| formula | symmetry | system | method | remark | result |
|---|---|---|---|---|---|
| KBaSF | P4/nmm, #129 | - | r2SCAN+D4 | - | frequency of the lowest Γ-point optical mode (negative values denote imaginary frequencies) 49.25 cm^-1; mean electronic dielectric constant ε_∞ 3.404; long-wavelength refractive index n_∞ averaged over polarisation directions 1.845; birefringence (n_e − n_o) -0.063 |
| Al3P2As | C2/m, #12 | - | PET-OMAD-S (machine-learned potential) | - | Debye temperature from elastic constants 423.2 K |
| Pb2CdS3 | Immm, #71 | +3% (001) biaxial strain | r²SCAN | - | calculated E_g^dir 1.482 eV |
| In2LuAlSe2S4 | P1, #1 | - | HSE | doubtful: it includes the strain energy of another functional's geometry | formation energy referenced to the R3 phases of In2LuAlS6 and In2LuAlSe6 8.297 meV/atom |